Calculated properties

LDA on r²SCAN+rVV10 geometries predicts that a ferroelectric Pca2_1 Hf0.5Zr0.5O2(111) film sandwiched between Ru(0001) electrodes under short-circuit conditions (6 cation planes thick, ordered alloy, hcp Ru strained to fit the film, abrupt single-domain model, polarization counted from cubic fluorite, with 1/4 O removed for each outermost cation at its top interface, polarized toward the top interface) (remark: not checked against measurements; includes any change in the interface's reconstruction) has an energy relative to the stoichiometric interface (O2 reference at 0 K, uncorrected) of 4.23 eV per O removed. PBEsol with a finer k-mesh on r²SCAN+rVV10 geometries gives ferroelectric orthorhombic (Pca2_1) Hf0.5Zr0.5O2(001) sandwiched between short-circuited Si-terminated CoSi2(001) electrodes (8 cation planes thick, ordered alloy, fluorite-type CoSi2 strained to fit the film, abrupt single-domain model, polarization counted from cubic fluorite, with 1 O removed for each outermost cation at its top interface, polarized away from the top interface) (remark: not checked against measurements; the electrode is strained by up to 5.1%; includes any change in the interface's reconstruction) an energy relative to the stoichiometric interface (O2 reference at 0 K, uncorrected) of 3.72 eV per O removed. LDA on r²SCAN+rVV10 geometries gives a ferroelectric Pca2_1 Hf0.5Zr0.5O2(001) film sandwiched between Mo(110) electrodes under short-circuit conditions (8 cation planes thick, ordered alloy, bcc Mo strained to fit the film, abrupt single-domain model, polarization counted from cubic fluorite, with 1 O removed for each outermost cation at its top interface, polarized toward the top interface) (remark: not checked against measurements; includes any change in the interface's reconstruction) an energy relative to the stoichiometric interface (O2 reference at 0 K, uncorrected) of 4.96 eV per O removed. PBEsol on r²SCAN+rVV10 geometries predicts that a ferroelectric Pca2_1 Hf0.5Zr0.5O2(001) film sandwiched between W(110) electrodes under short-circuit conditions (8 cation planes thick, ordered alloy, bcc W strained to fit the film, abrupt single-domain model, polarization counted from cubic fluorite, with 1/6 O removed for each outermost cation at its top interface, polarized away from the top interface) (remark: not checked against measurements; includes any change in the interface's reconstruction) has an energy relative to the stoichiometric interface (O2 reference at 0 K, uncorrected) of 4.11 eV per O removed. RPBE on r²SCAN+rVV10 geometries gives (001)-oriented polar orthorhombic Hf0.5Zr0.5O2 (space group Pca2_1) between short-circuited titanium-terminated TiN(111) electrodes (8 cation planes thick, ordered alloy, rock-salt TiN strained to fit the film, abrupt single-domain model, polarization counted from cubic fluorite, with 1/6 O removed for each outermost cation at its top interface, polarized toward the top interface) (remark: not checked against measurements; the reference film became distorted at an interface; includes any change in the interface's reconstruction) an energy relative to the stoichiometric interface (O2 reference at 0 K, uncorrected) of 5.37 eV per O removed.